First-principles data

the •Ga≡N3 defect near the interface of SiO₂ on polar-face Al₀.₂₅Ga₀.₇₅N (0.6 Å into the Al0.25Ga0.75N from interface 1, the metal face, (0001), of Al0.25Ga0.75N against SiO2, total charge 0, reaction: among the atoms of Ga-Cl + H2O, a step that breaks Al-Cl and forms Al-O) was studied in DFT-r2SCAN (remark: one path at one site in one model; may include a change elsewhere in the stack; not checked against measurements), where its final-state energy relative to the isolated neutral passivated site and gas-phase H₂O equals -1.54 eV.